Computed values

When Li2O3Si (Cmc21) (-1.6% biaxial strain in the (100) plane) is calculated with HSE06@PBE, the calculated band gap is 7.43 eV. We ran r2SCAN meta-GGA on AlGaO6Sc2 (P-6m2) and found that its mean electron mass is 0.58 m_e. We ran GGA-PBEsol on MoW3 (Pm-3n) and found that its energy of formation is 0.11 eV/atom. We ran DFT-LDA on Mg3Te4Zn (Cmmm) (+3% uniaxial strain along [001]) and found that its calculated band gap is 0.21 eV.